Mg2PBr (space group R3m), (11-20) surface, 12.7 Å film / PBE / surface formation energy 0.3 J m-2
(10-10) trigonal MnNiTe2 surface (space group P-3m1, no. 164), 6.9 Å film / MACE-MPA-0 (machine-learned potential) / surface formation energy 0.2 J m-2
(100) rutile tungsten dioxide surface, 12.5 Å film / PW91 (remark: doubtful: it includes the strain energy of another functional's geometry) / surface formation energy 1.5 J m-2
(010) orthorhombic Sr3As4 surface (space group Fdd2, no. 43), 13.3 Å film / PBEsol / surface formation energy 0.6 J m-2
vacancy-ordered double perovskite Cs2PtBr6 (space group Fm-3m), (110) surface, 15.0 Å film / r2SCAN+D3(BJ)-ATM / surface formation energy 0.2 J m-2
(100) orthorhombic TaWMoSi6 surface (space group Fmm2, no. 42), 4.6 Å film / r2SCAN / surface formation energy 2.2 J m-2
(11-20) rhombohedral GeSiCSn surface (space group R3m, no. 160), 5.6 Å film / MACE-MPA-0 (machine-learned potential) / surface formation energy 1.0 J m-2
(11-20) rhombohedral SnGeTe2 surface (space group R3m, no. 160), 6.4 Å film / PBEsol / surface formation energy 0.4 J m-2